First-principles data

Within DFT-PBEsol, an ordered substitutional alloy with Cd occupying 1/8 of the In sites in InP (space group F-43m, no. 216) (charge-neutral In7CdP8 cell with F-43m symmetry, sheared on the (111) plane in the [11-2] direction, remaining stresses relaxed to zero) is found to have a true shear stress at a shear strain of 42% of 3.54 GPa. Within RPBE, hexagonal CdS (space group P63mc, no. 186) (hexagonal wurtzite, shear plane (0001), shear direction [1-100], cell otherwise free to deform) is found to have a true shear stress at a shear strain of 1.4% of 0.21 GPa, a true shear stress at a shear strain of 3.5% of 0.53 GPa, a true shear stress at a shear strain of 7% of 1.04 GPa, a true shear stress at a shear strain of 10.5% of 1.52 GPa, a true shear stress at a shear strain of 14% of 1.97 GPa and a true shear stress at a shear strain of 17.5% of 2.36 GPa. Within DFT (r2SCAN), cubic RuSi (space group Pm-3m, no. 221) (sheared along [001] on (110) with all other stress components relaxed to a constant 2 GPa hydrostatic tension, stress and strain in excess of their hydrostatic values) (remark: past the first instability in r2SCAN) is found to have a true shear stress at a shear strain of 35% of 15.9 GPa. trigonal Si3N4 (space group P31c, no. 159) (α-Si3N4-type, (0001)[11-20] shear, other stresses relaxed) was studied in DFT-PBEsol (remark: the indices depend on the axes' setting, which may be turned 180° about c from the usual one), where its true shear stress at a shear strain of 38.5% equals 41.5 GPa. Within DFT-PBEsol, cubic VN (space group Fm-3m, no. 225) (pure shear stress on the (001) plane in the [110] direction) (remark: in r2SCAN the structure is unstable, or nearly so, even before it's strained) is found to have a true shear stress at a shear strain of 21% of 20.7 GPa, a true shear stress at a shear strain of 24.5% of 23.9 GPa, a true shear stress at a shear strain of 28% of 27.3 GPa, a true shear stress at a shear strain of 31.5% of 30.5 GPa, a true shear stress at a shear strain of 35% of 33.1 GPa and a true shear stress at a shear strain of 38.5% of 34.3 GPa. cubic Co (space group Fm-3m, no. 225) (pure shear stress on the (111) plane in the [11-2] direction) was studied in DFT-PBEsol (remark: past the first instability in PBEsol), where its true shear stress at a shear strain of 10.5% equals 5.63 GPa, its true shear stress at a shear strain of 12.2% equals 5.96 GPa, its true shear stress at a shear strain of 14% equals 6.13 GPa, its true shear stress at a shear strain of 15.7% equals 6.17 GPa, its true shear stress at a shear strain of 17.5% equals 6.11 GPa and its true shear stress at a shear strain of 21% equals 5.42 GPa. hexagonal Zr (space group P63/mmc, no. 194) (pure shear stress on the (0001) plane in the [1-100] direction) was studied in DFT-PBEsol, where its true shear stress at a shear strain of 1.4% equals 0.31 GPa, its true shear stress at a shear strain of 3.5% equals 0.77 GPa, its true shear stress at a shear strain of 7% equals 1.54 GPa, its true shear stress at a shear strain of 10.5% equals 2.15 GPa, its true shear stress at a shear strain of 14% equals 2.49 GPa and its true shear stress at a shear strain of 16.1% equals 2.55 GPa. hexagonal TiSi2 (space group P6222, no. 180) (C40 phase, pure shear stress on the (0001) plane in the [-12-10] direction) was studied in DFT (r2SCAN), where its true shear stress at a shear strain of 1.4% equals 1.42 GPa, its true shear stress at a shear strain of 3.5% equals 3.51 GPa, its true shear stress at a shear strain of 7% equals 6.80 GPa, its true shear stress at a shear strain of 10.5% equals 9.54 GPa, its true shear stress at a shear strain of 14% equals 11.6 GPa and its true shear stress at a shear strain of 17.5% equals 13.1 GPa. hexagonal WC (space group P-6m2, no. 187) (WC-type, (0001)[1-100] shear under constant 2 GPa hydrostatic tension, other stress components relaxed, stress and strain relative to the hydrostatic state) was studied in RPBE, where its true shear stress at a shear strain of 1.4% equals 4.01 GPa, its true shear stress at a shear strain of 3.5% equals 9.95 GPa, its true shear stress at a shear strain of 7% equals 19.3 GPa, its true shear stress at a shear strain of 10.5% equals 27.2 GPa, its true shear stress at a shear strain of 12.2% equals 30.1 GPa and its true shear stress at a shear strain of 14% equals 32.0 GPa. Within DFT (r2SCAN), MgAl2O4 (space group Fd-3m) (spinel structure, in shear on (111) along [1-10], other stresses relaxed) (remark: past the first instability in r2SCAN) is found to have a true shear stress at a shear strain of 45.5% of 17.9 GPa. Within DFT (r2SCAN), an ordered substitutional alloy with Ti occupying 1/16 of the Ge sites in Ge (space group Fd-3m, no. 227) (charge-neutral Ge15Ti cell with F-43m symmetry, sheared on the (111) plane in the [11-2] direction, remaining stresses relaxed to zero) is found to have a true shear stress at a shear strain of 21% of 4.82 GPa, a true shear stress at a shear strain of 24.5% of 4.84 GPa and a true shear stress at a shear strain of 26.2% of 4.82 GPa. Within DFT-PBEsol, cubic PtAl2 (space group Fm-3m, no. 225) (fluorite, sheared on the (111) plane in the [11-2] direction, all other stresses relaxed to zero) (remark: past the first instability in r2SCAN) is found to have a true shear stress at a shear strain of 30.6% of 9.80 GPa and a true shear stress at a shear strain of 31.5% of -6.24 GPa.